First-principles data

ordered In0.2Ga0.4Al0.4As (Cm) by PBEsol → longitudinal wave velocity of the polycrystalline aggregate 4.957 km/s, polycrystalline shear wave velocity 2.807 km/s, Θ_D (elastic) 323.3 K
ordered In0.25Ga0.75P0.5Sb0.5 (P-4m2) by LDA → lowest q = 0 optical phonon frequency ν_opt (minus sign if imaginary) 48.63 1/cm
ZrSc2Pt3Pd3In3 (Imm2) by rev-vdW-DF2 → electronic DOS in a window of about ±0.4 eV centered on the Fermi energy 0.528 states/eV per atom
AgAl4 (R-3m), +1% uniaxial strain along [11-20] by PET-OMAD-S (machine-learned potential) (remark: without LO-TO splitting) → highest optical phonon frequency at Γ 323 1/cm